We ran PET-MAD-S 1.6+D3(BJ) (machine-learned potential) on the (11-20) surface of In5P2As3 [R3m] (8.6 Å film) and found that its γ_surf is 0.74 J/m2.